Calculated properties

PtWTa2 in Ama2 by r²SCAN -> atomic volume 17 Å³ per atom